Calculated properties

formula  symmetry  theory  result
Ga2Te3  Cc  r2SCAN+rVV10  mean Bader effective charge QB of Ga 0.67 e; mean Bader effective charge QB of Te -0.45 e
La11Pd4Al9  Cmmm  r2SCAN meta-GGA  mean Bader effective charge QB of La 1.18 e; mean Bader effective charge QB of Pd -1.46 e; mean Bader effective charge QB of Al -0.80 e
CsPuP2S7  P21/c  r2SCAN+rVV10  mean Bader effective charge QB of Cs 0.84 e; mean Bader effective charge QB of Pu 1.88 e; mean Bader effective charge QB of P 1.65 e; mean Bader effective charge QB of S -0.86 e
Pd3PtB2  Pm  r2SCAN meta-GGA  mean Bader effective charge QB of Pd -0.05 e; mean Bader effective charge QB of Pt -0.43 e; mean Bader effective charge QB of B 0.29 e
CdPtPuO6  P-31c  r2SCAN meta-GGA  mean Bader effective charge QB of Cd 1.44 e; mean Bader effective charge QB of Pt 1.64 e; mean Bader effective charge QB of Pu 2.62 e; mean Bader effective charge QB of O -0.95 e
Na2Sc2HfSe6  C2/m  r2SCAN+rVV10  mean Bader effective charge QB of Na 0.86 e; mean Bader effective charge QB of Sc 1.81 e; mean Bader effective charge QB of Hf 2.13 e; mean Bader effective charge QB of Se -1.24 e
Na2TlCrF8  Cmmm  r2SCAN+U  mean Bader effective charge QB of Na 0.91 e; mean Bader effective charge QB of Tl 1.93 e; mean Bader effective charge QB of Cr 2.07 e; mean Bader effective charge QB of F -0.73 e
Zr2Se3S3  Pm  r2SCAN+rVV10  mean Bader effective charge QB of Zr 2.02 e; mean Bader effective charge QB of Se -0.79 e; mean Bader effective charge QB of S -0.56 e
Nb3Mn8Zn  Cm  r2SCAN meta-GGA  mean Bader effective charge QB of Nb 0.68 e; mean Bader effective charge QB of Mn -0.24 e; mean Bader effective charge QB of Zn -0.10 e
FrKTe5  Cm  r2SCAN+rVV10  mean Bader effective charge QB of Fr 0.75 e; mean Bader effective charge QB of K 0.83 e; mean Bader effective charge QB of Te -0.32 e
Ag2CdI4  I-42m  r2SCAN+rVV10  mean Bader effective charge QB of Ag 0.33 e; mean Bader effective charge QB of Cd 0.82 e; mean Bader effective charge QB of I -0.37 e
CeIn3Cl6  P21/c  r2SCAN+U  mean Bader effective charge QB of Ce 2.09 e; mean Bader effective charge QB of In 0.81 e; mean Bader effective charge QB of Cl -0.75 e
MgCd2Se2S  Cmc21  r2SCAN+rVV10  mean Bader effective charge QB of Mg 1.66 e; mean Bader effective charge QB of Cd 0.85 e; mean Bader effective charge QB of Se -1.03 e; mean Bader effective charge QB of S -1.31 e
SrYPt2Ga2  P-3m1  r2SCAN meta-GGA  mean Bader effective charge QB of Sr 1.42 e; mean Bader effective charge QB of Y 1.78 e; mean Bader effective charge QB of Pt -1.64 e; mean Bader effective charge QB of Ga 0.04 e
C5H3BrOS  P21/c  r2SCAN+rVV10  mean Bader effective charge QB of C 0.10 e; mean Bader effective charge QB of H 0.12 e; mean Bader effective charge QB of O -1.19 e; mean Bader effective charge QB of S 0.36 e; mean Bader effective charge QB of Br -0.02 e
Bi2CdRhO6  R3  r2SCAN meta-GGA  mean Bader effective charge QB of Bi 1.96 e; mean Bader effective charge QB of Cd 1.30 e; mean Bader effective charge QB of Rh 1.53 e; mean Bader effective charge QB of O -1.13 e